At the harmonic transition-state theory on optB88-vdW//rev-vdW-DF2 level, the cleavage of AlI3* into AlI2* and I* on the (111) face of Al/Sc-terminated Al3Sc predosed with 2.5 acac per square nanometre (2.03 nm² cell, acac: acetylacetonate) (remark: the same calculation in rev-vdW-DF2 missed its lab check on clean surfaces' barriers; the layer rearranges into a higher form than its reference, and a lower one may exist; any barrier to entering the layer is left out; may be too fast, as any rise to the separated fragments isn't counted) shows a decadic logarithm of the reactive sticking coefficient at 300 °C in the absence of blocking by the layer of 0.0.